Formula & Symmetry & Method & Result \\
\hline
AlFeLa$_2$O$_6$ & P4/mmm, no. 123 & CHGNet 0.3.0 (machine-learned potential) & lowest optical phonon at the zone centre (negative if imaginary) -88.74 cm⁻¹ \\
CrBa$_2$O$_3$F & P4/nmm, no. 129 & PBE+U & lattice constant a 4.034 Å; lattice constant c 13.85 Å \\
ordered Ge$_{0.4}$Si$_{0.6}$ & C2/m, no. 12 & HSE06@PBE & theoretical band gap 1.0 eV \\
MgP$_2$Mo$_2$O$_{10}$ & P1, no. 1 & r2SCAN & theoretical band gap 0.6 eV \\